Calculated properties

atomic H adsorbed on Al-terminated θ-CuAl2(001) precovered with 10.9 F per nm², surface cell area 1.46 nm² by rev-vdW-DF2 (remark: the surface itself rearranges; the layer has a lower arrangement that the search missed; the search may have missed a lower arrangement of the layer; may include a further rebuilding of the surface) => nearest surface Al distance from adsorbate H 1.69 angstrom
SiHMe3 adsorbed on bare AlN(10-10), coverage 1.08 per nm², intact by r²SCAN+rVV10 (remark: at best metastable, as a reacted form is lower in r2SCAN+rVV10) => minimum H-Al distance between adsorbate H and surface Al 1.84 angstrom, largest-magnitude change in Si-H bond length on adsorption (signed) 0.033 angstrom, largest-magnitude change in Si-C bond length on adsorption (signed) -0.017 angstrom, largest-magnitude change in C-H bond length on adsorption (signed) 0.012 angstrom